## LiFe$_{2}$Ru$_{6}$Al$_{3}$(132) surface (space group Immm)
DFT-r2SCAN results
work function: 4.58 eV

## NbS2 (space group R-3m), (0001) surface
r2SCAN+D4 results
work function: 5.46 eV